| formula | space group | case | theory | remark | result |
|---|---|---|---|---|---|
| orthorhombic AgYSrSe3 | Cmcm | (100) plane strained biaxially by +0.5% | DFT-r2SCAN | - | electron effective mass 0.69 m₀ |
| rhombohedral InFe4Hf3 | R-3m | - | DFT (LDA) | doubtful: it includes the strain energy of another functional's geometry | formation energy -0.3 eV atom⁻¹ |
| BaNiSe3 | P63/mmc | - | TASK | - | DOS near E_F (about ±0.2 eV) 0.605 states/eV per atom |
| tetragonal Fe2Sr3O4I2 | I4/mmm | - | PET-OMat-S (machine-learned potential) | - | single-crystal elastic constant C11 118.5 GPa; single-crystal elastic constant C12 56.08 GPa; single-crystal elastic constant C13 0.22 GPa; single-crystal elastic constant C33 -0.75 GPa; single-crystal elastic constant C44 -0.10 GPa |